[rev-vdW-DF2//r2SCAN+rVV10] clean GaN(0001)-2×2 with Ga adatoms, neutral Ge atom on Ga's site, 1.05 nm² cell (remark: r2SCAN+rVV10 missed its lab check; the polar slab has an unscreened field): segregation energy from the fifth atomic layer to an adatom's place (negative if favourable) = -1.45 eV, segregation energy from the fifth atomic layer to the top atomic layer (a threefold site) (negative if favourable) = -0.59 eV, energy of segregation to atomic layer 3 from atomic layer 5 (negative values favor segregation) = -0.40 eV